DFT results

Crystal & System & Method & Remark & Result \\
\hline
gaseous GaH(OH2) & name: aquahydridogallium & B2GP-PLYP-D3(BJ)//ωB97X-D3(BJ) & not checked against measurements & vertical ionization energy 7.61 eV; adiabatic ionization energy 7.27 eV; adiabatic electron affinity (the anion is in loosely held pieces) 0.23 eV; anion vertical detachment energy (the anion is in loosely held pieces) 0.48 eV \\
gaseous Cr(PF3)3 & name: tris(trifluorophosphine)chromium & B2GP-PLYP-D3(BJ)//ωB97X-D3(BJ) & not checked against measurements; a ground state's spin is unsure & vertical ionization energy 7.12 eV; adiabatic ionization energy 5.87 eV; vertical electron affinity 1.46 eV; adiabatic electron affinity 1.90 eV; anion vertical detachment energy 2.25 eV \\
gaseous Pb(OH) & name: hydroxolead & ωB97M-V//ωB97X-D3(BJ) & not checked against measurements & vertical ionization energy 7.10 eV; adiabatic ionization energy 6.98 eV; vertical electron affinity 0.61 eV; adiabatic electron affinity 0.73 eV; anion vertical detachment energy 0.78 eV \\
gaseous Ir(MeCp)(C4H6) & name: (butadiene)(methylcyclopentadienyl)iridium & ωB97M-V//ωB97X-D3(BJ) & not checked against measurements & vertical ionization energy 7.21 eV; adiabatic ionization energy 6.73 eV \\